## BeCd3O4 (I-42m, no. 121)
r2SCAN+D3(BJ) results
softest optical mode frequency at q = 0 (negative if unstable): 81.13 cm^-1